Simulation summary

Au grown pseudomorphically on Ir(111), 2 monolayers | r²SCAN+rVV10 | vacuum level relative to the Fermi level 5.45 eV | d_min(first layer–Ir_sub) 2.89 angstrom | QTAIM (Bader) charge per atom of the first layer -0.02 e | abs(μ_spin) per atom (Hirshfeld, top layer) 0.00 μB | d-band center of the top layer relative to the Fermi level -3.92 eV
Rh (space group Fm-3m), unsupported 0.76-nm-thick nanosheet with (100) faces, made, 4 atomic layers | RPBE on rescaled r²SCAN geometries (remark: this method missed its lab check on elements' work functions) | workfunction ϕ 4.90 eV